Calculated properties

ZrPbPBr, isolated sheet, biaxial in-plane strain ε = +1.6% by PBE => N(E) within ~0.2 eV of EF 0.417 states/eV per atom, strain energy 3.934 meV/atom, mean in-plane stress (σxx + σyy)/2 (negative in compression) 1.323 N/m
MgCdHF3 (space group Cmcm) by PBEsol => volume per atom 12.5 A^3/atom